SnNi2Y2 in Immm, #71
functional: GGA-PBEsol
formation energy: -0.63 eV/atom

AgGaS2 in R-3m
functional: r²SCAN
formation energy: -0.48 eV/atom
experimental value: AgGaS2 (I-42d): formation enthalpy -302.8 kJ/mol (298 K, EMF)

SnZrS2Te2 in P-3m1, #164
functional: r2SCAN+D3(BJ)
formation energy: -0.79 eV/atom

CuLi2IrH6 in P-3m1
functional: r²SCAN
formation energy: -0.33 eV/atom

Cr5Te6Se2 in C2/m, #12
functional: MACE-MPA-0 (machine-learned potential)
formation energy: -0.32 eV/atom

Mn3CuSr2P4 in P-4m2, #115
functional: r²SCAN
formation energy: -0.71 eV/atom

K2H4FeS2O10 in P-1, #2
functional: GGA-PBEsol
formation energy: -1.51 eV/atom

Sn4Si7C in P3m1, #156
functional: GGA-PBEsol
formation energy: 0.43 eV/atom

Cd6SnSe5Te2 in R3m, #160
functional: HSE06
formation energy: -0.60 eV/atom

AgRu5MoW in Amm2, #38
functional: WC
remark: doubtful: it includes the strain energy of another functional's geometry
formation energy: 0.12 eV/atom

ordered Sn0.375Ge0.375Si0.25 in R3m, #160
functional: PET-OMat-S (machine-learned potential)
formation energy: 0.15 eV/atom

MnLi2SiTe4 in I-42m
functional: PET-OMat-S (machine-learned potential)
formation energy: -0.44 eV/atom

As2SO2 in P1, P1 order with 44% unlike pairs
functional: PBEsol+D3(BJ)
remark: doubtful: it includes the strain energy of another functional's geometry
formation energy: -0.74 eV/atom

YLaNa2Se4 in P2/m, #10
functional: WC
remark: doubtful: it includes the strain energy of another functional's geometry
formation energy: -1.79 eV/atom

KRb5Au2Br4 in C2/m
functional: LDA
remark: doubtful: it includes the strain energy of another functional's geometry
formation energy: -1.30 eV/atom

BiCs4PO5 in Cm, #8
functional: MACE-MPA-0+D3(BJ) (machine-learned potential)
formation energy: -1.78 eV/atom